Simulation summary

Calculations on MgScTe2 (magnesium scandium telluride) (Pmma) with r2SCAN yield a bulk modulus of 57 GPa. Calculations on Mn2TiO6 (manganese titanium oxide) (P42/mnm) with r²SCAN+U yield a bulk modulus of 241 GPa.